Computed values

Pca2₁ ZrO2 with 6.25% Ti on the cation sites, (001) film at 0% biaxial strain, one quasi-random Zr30Ti2O64 cell, single domain, axis 1 the long one and 3 along the polarization as counted from fluorite / PBEsol (remark: not checked against measurements) / piezoelectric stress coefficient e33: -1.98 C/m2 / piezoelectric stress coefficient e31: -2.60 C/m2 / piezoelectric stress coefficient e32: -2.37 C/m2 / piezoelectric stress coefficient e15: -0.47 C/m2 / piezoelectric stress coefficient e24: 0.72 C/m2
β-Si3N4(0001) (NH2: 6.0 nm⁻², NH: 6.0 nm⁻²), band of the bend of NH bonded to two Si (the 2nd highest in wavenumber of 3 such; one mode per cell) at the reacting site after the step N-H* + SiMe2(NMe2)2 → N-SiMe2(NMe2)* + HNMe2, 1.5 nm² cell / r²SCAN+rVV10 (remark: such values missed their lab check in r2SCAN+rVV10; the product may have lower forms) / harmonic frequency: 1214 cm^-1 / ν̃_harm with H replaced by ²H: 1011 cm^-1
the reaction Al(C2H5)Br* → AlBr* + C2H5* on Al-terminated γ-TiAl(110) / rev-vdW-DF2 (remark: this method missed its lab check) / barrier height from the adsorbed reactant to the transition state: 0.38 eV
magnesium oxide, magnesium-site zinc (Zn_Mg), neutral / r2SCAN / distance of the zinc atom from its nominal lattice position: 0.00 Å